Compound	Symmetry	Functional	Average volume per atom [Å³ per atom]
Cu2Te (cuprous telluride)	P43212	PET-OMat-S (machine-learned potential)	19.4